First-principles data

According to r2SCAN meta-GGA, BaAgAlF6 in P312 has a cell parameter a of 5.730 Å, a c-axis lattice parameter of 5.118 Å, a mass per unit volume of 4.407 g/cm^3, an avg. NN distance r$_{NN}$ of 1.972 Å, a d$_{min}$(F–first shell) of 1.817 Å and a maximum first-shell bond length around fluorine of 1.817 Å.